Formula; Case; Theory; Remark; Result
pseudomorphic Si0.5Ge0.5 on Si(001); "Ge atom (bonded to 1 Si at 2.40 Å and 2 Ge at 2.44 to 2.58 Å; 2.1 Å from the defect's centre; 6.3 Å into the Si0.5Ge0.5 from the interface) at a Si vacancy (charge 0; 4.9 Å into the Si0.5Ge0.5 from the interface) in a stack"; r²SCAN ΔSCF on HSE06 geometries; "atoms' shifts narrowly missed their lab check; one small model of the interface"; Ge 2p core-level shift (CLS) from the mean binding energy inside the Si0.5Ge0.5 in the absence of the defect -0.18 eV
GeO2 on (001)-oriented Ge; "Ge atom (bonded to 1 O at 1.76 Å and 3 Ge at 2.52 to 2.67 Å; 1.4 Å from the defect's centre; 1.4 Å into the Ge from the interface) at an O vacancy (charge 0; 0.9 Å into the Ge from the interface) in a stack"; PBEsol ΔSCF on HSE06 geometries; "atoms' shifts narrowly missed their lab check; one small model of the interface"; "Ge 2p chemical shift relative to the same atom in the absence of the defect -0.29 eV; initial-state contribution to the Ge 2p core-level shift relative to the same atom without the defect 0.09 eV; final-state relaxation contribution to the Ge 2p BE shift vs. the same atom with no defect -0.38 eV"